Simulation summary

We ran r2SCAN+rVV10 on NaGaThCl6 in No. 102 and found that its Vzz at the Na nucleus is 0.084 ×10²¹ V/m², its asymmetry parameter of the electric field gradient at Na is 0.80, its unsigned quadrupole coupling constant (QCC) of Na is 0.210 MHz, its highest Na NQR frequency is 0.116 MHz, its Vzz at the Ga nucleus is 0.71 ×10²¹ V/m² and its asymmetry parameter of the electric field gradient at Ga is 0.58.